Q: What does r²SCAN give for intermetallic TaIr (space group Cmcm)?
A: The formation energy is -0.65 eV per atom.

Task: estimate the HSE result for manganese molybdenum oxide (MnMo2O4) (space group Ima2).
Answer: formation energy -1.78 eV per atom

Q: What does r²SCAN give for intermetallic CoGaAl (space group Cmcm)?
A: The formation energy is -0.30 eV per atom.

Task: estimate the r²SCAN result for intermetallic CaHf5Sn3 (space group I4/mmm) (non-spin-polarized).
Answer: formation energy -0.34 eV per atom

Task: estimate the r2SCAN+U+rVV10 result for Fe4Ge3F24 (space group R-3).
Answer: formation energy -2.60 eV per atom

Q: What does r2SCAN+D4 give for TeS4O14 (space group P21/c)?
A: The formation energy is -1.20 eV per atom.

Task: estimate the r2SCAN+rVV10 result for copper aluminum phosphide (Cu3AlP2) (space group R3m).
Answer: formation energy -0.02 eV per atom

Q: What does r²SCAN give for BaMgMoO5 (space group P-1)?
A: The formation energy is -2.65 eV per atom.

Q: What does r²SCAN give for intermetallic Na3Os5Pb2 (space group P-3m1)?
A: The formation energy is -0.04 eV per atom.

Task: estimate the r²SCAN result for Ba3FeTiN4 (space group Pnna).
Answer: formation energy -0.96 eV per atom

Q: What does r2SCAN+rVV10 give for scandium indium selenide (ScIn3Se6) (space group P-31m)?
A: The formation energy is -0.97 eV per atom.

Task: estimate the r²SCAN result for lanthanum palladium antimonide (LaPdSb) (space group P63mc).
Answer: formation energy -1.27 eV per atom

Q: What does r2SCAN+U give for Fe3GaO6 (space group R32)?
A: The formation energy is -1.81 eV per atom.

Task: estimate the r²SCAN result for intermetallic Co3Au (space group Pbcm).
Answer: formation energy 0.03 eV per atom

Task: estimate the r2SCAN+U result for zinc manganese oxide (Zn3Mn5O8) (space group R-3m).
Answer: formation energy -1.82 eV per atom

Q: What does r²SCAN give for AlB2-type NbB2 (space group P6/mmm) (non-spin-polarized)?
A: The formation energy is -0.75 eV per atom.
In experiments on NbB2 (P6/mmm), the formation enthalpy is -60 kcal/mol (298 K).

Task: estimate the r²SCAN result for holmium iron boride (Ho3Fe11B4) (space group P6/mmm).
Answer: formation energy -0.22 eV per atom

Q: What does r²SCAN give for zirconium titanium nitride (Zr3TiN5) (space group P63/mmc)?
A: The formation energy is -1.72 eV per atom.

Q: What does r2SCAN+rVV10 give for MoSiO5 (space group P21)?
A: The formation energy is -2.49 eV per atom.

Q: What does r²SCAN give for chromium hafnium nitride (CrHf3N5) (space group Cmc21)?
A: The formation energy is -1.60 eV per atom.

Task: estimate the r2SCAN+rVV10 result for NiSe (space group Cmc21).
Answer: formation energy -0.34 eV per atom
In experiments on NiSe (phase not stated), the formation enthalpy is -14.7 kcal/mol (precipitated).

Task: estimate the r2SCAN+rVV10 result for Bi4As2S3 (space group C2/m).
Answer: formation energy -0.23 eV per atom

Task: estimate the r2SCAN+rVV10 result for B34O9S28 (space group P1).
Answer: formation energy -0.91 eV per atom

Task: estimate the r²SCAN result for Na3Co2NiGeAs2 (space group Pmmn) (no spin).
Answer: formation energy -0.27 eV per atom

Task: estimate the r²SCAN result for intermetallic ScRuSn2 (space group Pbam).
Answer: formation energy -0.48 eV per atom

Q: What does r2SCAN+rVV10 give for CoSe2 (space group P-3m1)?
A: The formation energy is -0.31 eV per atom.
Measurements on CoSe2 (phase not stated) find a formation enthalpy of -118.4 kJ/mol (298.15 K, direct synthesis calorimetry).

Task: estimate the r2SCAN+U result for CsFeO2 (space group P42/mnm).
Answer: formation energy -1.68 eV per atom

Task: estimate the r²SCAN result for MgZnMo2N4 (space group R3m).
Answer: formation energy -0.73 eV per atom

Q: What does r²SCAN give for barium phosphide (BaP3) (space group C2/m)?
A: The formation energy is -0.77 eV per atom.

Q: What does r²SCAN give for B20 FeGe (space group P213)?
A: The formation energy is 0.11 eV per atom.

Q: What does r2SCAN+rVV10 give for Hg3AsSe4Br (space group P63mc)?
A: The formation energy is -0.30 eV per atom.

Task: estimate the r²SCAN result for lanthanum scandium germanide (La3Sc7Ge8) (space group P-1) (non-spin-polarized).
Answer: formation energy -0.96 eV per atom